r2SCANh predicts that Sr2Sc2Ag2Te3Se3 (Amm2) has a calculated E<sub>gap</sub> of 1.40 eV. GGA-PBEsol predicts that the (110) surface of PdCuZnAl (P4mm) (8.6 Å film) has a calculated E<sub>gap</sub> of 0.00 eV. vdW-DF2 predicts that TaWAs<sub>2</sub> (Pmn2<sub>1</sub>, orthorhombic) has a calculated E<sub>gap</sub> of 0.00 eV. DFT-LDA predicts that the (100) facet of NiTi (P2<sub>1</sub>/m, monoclinic) (8.4 Å film) has a calculated E<sub>gap</sub> of 0.00 eV. As measured, bulk NiTi (martensite, P21/m) has a band gap of 0 eV (metallic, no gap). HSE06 hybrid DFT gives the (110) facet of MnRuCoGa (F-43m, cubic) (8.2 Å film) a calculated E<sub>gap</sub> of 0.00 eV. HSE06 hybrid DFT predicts that the (10-10) facet of Hf<sub>2</sub>AlB<sub>6</sub> (P6/mmm, hexagonal) (4.6 Å film) has a calculated E<sub>gap</sub> of 0.00 eV. HSE06 hybrid DFT predicts that Ti<sub>3</sub>AuAl<sub>2</sub> (P4/mmm, tetragonal) has a calculated E<sub>gap</sub> of 0.00 eV. HSE06 hybrid DFT predicts that a (100)-oriented film of CaZnGa<sub>3</sub> (about 8 Å thick, with Eu for the outermost Ca) has a calculated E<sub>gap</sub> of 0.00 eV.